Computed values

Compound  Symmetry  Case  Functional  Remark  Result
dissociative ionization of gaseous AlCl2(NSi2H6) by electron impact to give rearranged AlCl(NSi2H6)⁺, neutral Cl and 2 outgoing electrons  -  -  ωB97M-V//ωB97X-D3(BJ)  not checked against measurements  thermochemical threshold energy at 0 K 11.86 eV
gaseous GeMe3(NCO)⁺  -  doublet, cation of: (isocyanato)trimethylgermane  ωB97X-D3(BJ)  -  Hirshfeld charge on the Ge atom 0.60 e; least positive Hirshfeld charge on one methyl ligand 0.08 e; most positive Hirshfeld charge on one methyl ligand 0.30 e; Hirshfeld charge on the isocyanato ligand -0.07 e; Hirshfeld spin population on the Ge atom 0.14; lowest Hirshfeld spin population on one methyl ligand 0.05
H-terminated Si(111) with one H per top-layer Si atom  -  etch step (*Si)GeH3 + HCl(g) → *SiH + GeH3Cl(g) (HCl breaking the last Ge-Si back bond), 1.15 nm² cell  r2SCAN+rVV10  -  zero-point correction to the activation barrier (from the adsorbed state) -0.03 eV; zero-point correction to the transition-state energy (relative to the separated reactants) 0.00 eV; zero-point correction to the adsorption energy before reaction 0.02 eV; zero-point correction to the reaction energy (from the separated reactants to the separated products) 0.05 eV
the aqueous oxidation of the Si-Ge bond of SiH-Ge at a corner of a ten-atom cage cut from silicon and capped with H, as on a (111) face, with Si elsewhere (a cluster model of SiGe) by H2O2  -  3 further explicit waters, etchant at 1 mol/L, multistep oxidation  ωB97M-V/SMD//B3LYP-D4  this method missed its lab check; the change with temperature is unreliable; ωB97M-V's barriers for Ge and SiGe are far above those from measured etch rates  Gibbs energy barrier at 80 °C (largest rise from the reactants or any minimum reached first) 150.0 kJ/mol; log10 of the Eyring rate per bond in s⁻¹ (80 °C, 1 mol/L of etchant) -9.3
gas-phase reaction V(OEt)4 + NH3 → V(NH2)(OEt)3 + EtOH  -  -  ωB97M-V//PBE0-D3(BJ)  not checked against measurements  reaction enthalpy at 298 K 47.0 kJ/mol; Gibbs energy of reaction at 298 K and 1 bar 40 kJ/mol; Gibbs energy of reaction at 500 K and 1 bar 33 kJ/mol; Gibbs energy of reaction at 700 K and 1 bar 25 kJ/mol
reaction Cu(acac)* → Cu(CH3C(O)CHC(CH2)O)* + H* on Al-terminated θ-CuAl2(001)  -  acac: acetylacetonate  r2SCAN+rVV10//rev-vdW-DF2  this method puts whole depositions too far uphill; the surface itself rearranges  reaction energy (each species adsorbed separately) 0.60 eV
gas-phase reaction TiCl3(NCO) → TiCl3 + NCO  -  -  PBE0-D3(BJ)  -  Ti-N distance to the leaving ligand in the reactant 1.849 Å; total Wiberg-Mayer bond order to the leaving ligand 0.95; relaxed force constant of the bond that breaks 366 N/m; Bader charge on the leaving ligand in the reactant -0.54 e; electronic dissociation energy to unrelaxed fragments 421 kJ/mol
oxygen vacancy near the a-HfO2/a-In3GaZn2O8 interface  -  2.9 Å into the amorphous In3GaZn2O8 from interface 1  TASK  one site in one model; a metastable level in HSE06; the glass itself may hold the carrier; the same calculation in HSE06 missed its lab check  transition level above valence band of amorphous In3GaZn2O8 (+1/0) 1.59 eV
amorphous Si3N4 film surface with NH2 and NH site densities of 4.3 and 4.3 nm⁻², respectively  -  tricarbonyl(cycloheptatriene)molybdenum adsorbed on a full inhibitor layer of acetic acid (bound by AcOH + NH2* → C2H3O2* + NH3; 4.3 per nm²), 1.16 nm² cell  transition-state theory on rev-vdW-DF2//r2SCAN+rVV10  not checked against measurements; one patch of a glass that a learned potential made; the slab has a lower form; with estimated vibrations  Arrhenius activation energy of molecular desorption (250 °C) 0.65 eV; log10 of the rate constant of molecular desorption in s⁻¹ (150 °C) 10.2; log10 of the rate constant of molecular desorption in s⁻¹ (250 °C) 11.7; log10 of the rate constant of molecular desorption in s⁻¹ (350 °C) 12.7
ZrCo2Si2  I4/mmm  r2SCAN structure  PBEsol + Boltzmann transport with a constant relaxation time  the same calculation in r2SCAN missed its lab check on Hall coefficients for a constant mean free path  ordinary weak-field Hall coefficient at 295 K (negative if electron-like) (field along a) 1.53 ×10⁻¹⁰ m³/C; ordinary weak-field Hall coefficient at 295 K (negative if electron-like) (field along c) 1.76 ×10⁻¹⁰ m³/C; ordinary weak-field Hall coefficient at 295 K (negative if electron-like) (averaged over directions) 1.60 ×10⁻¹⁰ m³/C
Σ7 (321)[-111] symmetric tilt grain boundary in bcc Mo  -  -  r2SCAN  -  shortest Mo-Mo distance 2.50 Å
orthorhombic RuMo2B2  No. 58  r2SCAN structure, axes c < a < b  r2SCAN  -  ballistic conductance per area (across the (111) plane) 0.706 ×10¹⁵ S/m²